{"compound": "V3W", "space_group": "Fm-3m, #225", "method": "r²SCAN", "ε2^inter(0.5 eV)": 128, "ε2^inter(0.75 eV)": 74, "ε2^inter(1 eV)": 27, "ε2^inter(1.25 eV)": 20, "ε2^inter(1.5 eV)": 22, "ε2^inter(2 eV)": 24}
{"compound": "Y3AgN", "space_group": "Imma, #74", "method": "r²SCAN", "ε2^inter(0.5 eV)": 20, "ε2^inter(0.75 eV)": 16, "ε2^inter(1 eV)": 16, "ε2^inter(1.25 eV)": 17, "ε2^inter(1.5 eV)": 12, "ε2^inter(2 eV)": 9.7}